Calculated properties

We ran PBEsol on Co2Pd2Ni5 in C2/m, No. 12 and found that its atomic volume is 11.4 Å3/atom. When the point defect v_Mg^{0} (12-fold site) in SrMg6Au4 in P-6m2, No. 187 (supercell of 33 atoms) is calculated with PBEsol, the density of states N(E) averaged over approximately EF ± 0.4 eV is 0.417 states/eV per atom. We ran r²SCAN+D3(BJ)-ATM on the (11-20) facet of Sr3SSe2 in P-3m1, No. 164 (film 6.5 angstroms in thickness) and found that its electron affinity (EA) is 2.26 eV. When a (100) film of HfRhSi (about 13 Å thick) is calculated with r2SCAN, the density of states N(E) averaged over approximately EF ± 0.2 eV is 0.545 states/eV per atom. We ran PBEsol on BaMg2P2O8 in P-3, No. 147 and found that its atomic volume is 15.3 Å3/atom. We ran r2SCAN on RhPtGe2 in Pmn21, No. 31 and found that its computed bandgap is 0.00 eV. When Ti3VC2N2 in C2/m, No. 12 is calculated with r2SCAN, the a-axis length is 9.951 Å, the cell parameter along the b axis is 3.004 Å, the cell length c is 5.187 Å, the D_calc is 5.371 g cm⁻³, the mean nearest-neighbour distance is 2.095 Å and the conventional-cell β is 100.5 °. We ran HSE12s on the (11-20) surface of Hg2ZnTe3 in P3m1 (6.7 Å film) and found that its computed bandgap is 1.74 eV. We ran BEEF-vdW on In2Sn in C2/m, No. 12 and found that its density of states N(E) averaged over approximately EF ± 0.2 eV is 0.467 states/eV per atom. We ran r2SCAN on Sr7H12Br2 in P-6, No. 174 and found that its computed widest gap in the density of states around EF is 4.269 eV and its computed electronic gap between occupied and empty levels is 4.269 eV. We ran vdW-DF3-opt2 on a neutral Si vacancy (next to 2 Si and 2 Te) in a sheet of Si2Te (24-atom cell, Si-rich) (remark: doubtful: it includes the strain energy of another functional's geometry) and found that its formation enthalpy is 0.80 eV. When the (10-10) facet of BaMnP2Se8 in P-3, No. 147 (film 15.8 angstroms in thickness) is calculated with PBEsol, the surface energy σ is 0.18 J/m². We ran r2SCAN on the point defect Ag_Zn in Y2CuZnAs2O2 in P-4m2, No. 115 (1 of 4 replaced) and found that its a-axis length is 3.864 Å, its cell length c is 9.080 Å, its average of the 8 shortest interatomic distances from the doping site is 2.672 Å and its relative change in mean atomic volume is 0.893 %. We ran PBEsol on a neutral O vacancy (next to 2 Ru and 1 W) in WRuO4 in Cmmm (24-atom cell, from the pure elements) and found that its formation enthalpy is 4.23 eV. We ran PBEsol on the point defect Ga_Ta in tantalum tetratelluride in C2/c, No. 15 (1 of 6 replaced) and found that its substitution energy is 1.87 eV. When the (311) facet of γ′-Pt3Al (film 4.7 angstroms in thickness) is calculated with PBEsol, the surface energy σ is 2.17 J/m².